DFT results

| formula | space group | system | method | remark | defect formation energy [eV] |
|---|---|---|---|---|---|
| CsNaHgTe2 | C2/m | neutral Hg vacancy, 30-atom cell, from the pure elements | DFT-LDA | doubtful: it includes the strain energy of another functional's geometry | 2.1 |
| tantalum germanide Ta$_3$Ge$_2$ | No. 127 | neutral Vac$_\text{Ta}$ (6-fold site), Ge-rich limit, 30-atom supercell | MACE-MPA-0 (machine-learned potential) | - | 0.4 |
| lithium calcium hafnium fluoride Li$_2$CaHfF$_8$ | No. 82 | neutral Vac$_\text{F}$ (next to 1 Li), 24-atom simulation cell, with respect to the elemental phases | GGA-PBEsol | - | 6.5 |
| CsVS$_2$O$_8$ | No. 147 | neutral Va$_\text{O}$ (2-fold site), 36-atom simulation cell, with respect to the elemental phases | GGA-PBEsol | - | 2.9 |
| chromium titanium tungsten nitride CrTiWN$_3$ | No. 156 | neutral Vac$_\text{W}$, 24-atom simulation cell, with respect to the elemental phases | r2SCAN meta-GGA | - | 2.4 |
| Sc-Fe-Ga compound ScFe$_5$Ga$_7$ | No. 8 | neutral Vac$_\text{Fe}$ (next to 3 Fe and 7 Ga), 26-atom simulation cell, with respect to the elemental phases | r2SCAN+rVV10 | doubtful: it includes the strain energy of another functional's geometry | 1.3 |
| Ti-Mn-Fe compound Ti$_2$MnFe | No. 225 | neutral Mn$_\text{Ti}$, 32-atom simulation cell, with respect to the elemental phases | r2SCAN meta-GGA | doubtful | 1.3 |
| Ba$_2$SiSSe$_3$ | No. 11 | neutral Vac$_\text{Se}$ (site 2 of 2), 28-atom simulation cell, with respect to the elemental phases | PBEsol+D3(BJ) | doubtful: it includes the strain energy of another functional's geometry | 2.6 |
| Y-Cu-Ga compound YCu$_6$Ga$_6$ | No. 12 | neutral Vac$_\text{Cu}$ (site 2 of 2), 26-atom simulation cell, with respect to the elemental phases | HSE06 hybrid DFT | doubtful: it includes the strain energy of another functional's geometry | 0.9 |
| MnSnSb$_2$O$_8$ | No. 65 | neutral Mn$_\text{Sb}$, 24-atom simulation cell, with respect to the elemental phases | r2SCAN-L | not the ground state; doubtful: it includes the strain energy of another functional's geometry | -1.7 |
| strontium palladium silicide SrPd$_4$Si$_2$ | No. 136 | neutral Pd$_\text{i}$, 28-atom simulation cell, with respect to the elemental phases | r2SCAN meta-GGA | - | 2.3 |
| ordered K$_3$OCl$_{0.5}$Br$_{0.5}$ | No. 65 | neutral Li$_\text{i}$, 30-atom simulation cell, with respect to the elemental phases | HSE06 hybrid DFT | doubtful: it includes the strain energy of another functional's geometry | 0.8 |
| Sn$_3$GeSi$_2$ | No. 8 | neutral Sn$_\text{Ge}$ (next to 1 Si and 3 Sn), 36-atom simulation cell, with respect to the elemental phases | HSE06 hybrid DFT | doubtful: it includes the strain energy of another functional's geometry | 0.2 |
| VP2O7 | P1 | neutral O vacancy (site 1 of 4), 40-atom cell, from the pure elements | GGA-PBEsol | doubtful: it relaxed to a cell whose proportions differ from the given one's by over 8% | 2.9 |
| InGa$_5$AsSb$_5$ | No. 3 | neutral As$_\text{Sb}$ (site 2 of 3), 24-atom simulation cell, with respect to the elemental phases | DFT-LDA | doubtful: it includes the strain energy of another functional's geometry | 0.0 |
| GeSi$_2$ | No. 115 | neutral Vac$_\text{Si}$ (site 2 of 5), Si-rich limit, 48-atom supercell | GGA-PBEsol | - | 2.8 |
| niobium molybdenum nitride NbMoN$_2$ | No. 51 | neutral Vac$_\text{N}$ (next to 2 Mo and 4 Nb), 32-atom simulation cell, with respect to the elemental phases | HSE06 hybrid DFT | doubtful: it includes the strain energy of another functional's geometry | 2.6 |
| Y2GeCl2 | - | neutral Y vacancy in a sheet, 45-atom cell, from the pure elements | r2SCAN meta-GGA | - | 4.9 |
| scandium copper silicide ScCu$_2$Si | No. 63 | neutral Si$_\text{Cu}$, 32-atom simulation cell, with respect to the elemental phases | GGA-PBEsol | - | -0.4 |
| titanium platinum sulfide TiPtS$_4$ | No. 164 | neutral Ti$_\text{Pt}$, 36-atom simulation cell, with respect to the elemental phases | HSE06+D3(BJ) | doubtful: it includes the strain energy of another functional's geometry | -2.5 |
| V10Si6C | P-31m | neutral C-on-Si antisite, 34-atom cell, from the pure elements | HSE06 hybrid DFT | doubtful: it includes the strain energy of another functional's geometry | 2.3 |
| La5AgTe8 | I-4 | neutral Te vacancy (site 1 of 2), 28-atom cell, from the pure elements | r2SCAN meta-GGA | doubtful | 2.7 |
| Sc-Au-Zn compound ScAu$_4$Zn$_3$ | No. 123 | neutral Vac$_\text{Zn}$ (site 3 of 3), 32-atom simulation cell, with respect to the elemental phases | PET-OMat-S (machine-learned potential) | - | 0.6 |
| InAl9Sb10 | P1 | neutral Sb vacancy (site 3 of 10), 40-atom cell, from the pure elements | r2SCAN meta-GGA | - | 3.6 |
| Sc-Zr-Sn compound ScZr$_3$Sn$_2$ | No. 115 | neutral C$_\text{i}$, 24-atom simulation cell, with respect to the elemental phases | vdW-DF3-opt1 | doubtful: it includes the strain energy of another functional's geometry | -1.0 |
| AlB$_2$P$_2$As | No. 36 | neutral Vac$_\text{As}$, 72-atom simulation cell, with respect to the elemental phases | PET-OMat-S (machine-learned potential) | - | 2.6 |
| hafnium nickel phosphide HfNiP | No. 62 | neutral Vac$_\text{Ni}$, 24-atom simulation cell, with respect to the elemental phases | AM05 | doubtful: it includes the strain energy of another functional's geometry | 1.4 |
| Ti2MoRu | P4/mmm | neutral Ru vacancy, 32-atom cell, from the pure elements | r2SCAN meta-GGA | - | 3.4 |
| Sc2AlSi2 | Immm | neutral Si vacancy, 40-atom cell, from the pure elements | PET-OMat-S (machine-learned potential) | - | 1.7 |
| CuIn2 | I41/acd | neutral Cu vacancy, 24-atom cell, In-rich | r2SCAN meta-GGA | - | 0.2 |
| W-Ni compound WNi$_7$ | No. 187 | neutral W$_\text{Ni}$ (site 3 of 3), W-rich limit, 24-atom supercell | r2SCAN+SOC | doubtful: it includes the strain energy of another functional's geometry | 0.7 |
| Zr$_4$Mo$_4$CN$_7$ | No. 6 | neutral Vac$_\text{Mo}$ (site 1 of 4), 32-atom simulation cell, with respect to the elemental phases | GGA-PBEsol | - | 1.3 |